compound; space group; method; result
BSiPN4; R3, no. 146; r²SCAN+D4; direction-averaged hole mass m_h (harmonic mean) 1.156 mₑ
PtMg2; Fm-3m, no. 225; PBEsol; highest Gamma-point phonon wavenumber of the calculated cell 304.9 cm^-1
LaZn3Si; I4mm, no. 107; PBEsol; formation energy per atom -0.48 eV/atom
CuAl2AsTe2; I-4m2, no. 119; PET-OMat-S (machine-learned potential); volume 26.4 Å³ per atom